{"compound": "tetragonal Ti₄CaSrBa₂O₁₂", "space_group": "I4/mmm", "method": "LDA+U", "remark": "doubtful: it includes the strain energy of another functional's geometry", "formation energy referenced to the P4/mmm phases of BaSrTi₂O₆ and BaCaTi₂O₆ [meV per atom]": 0.904}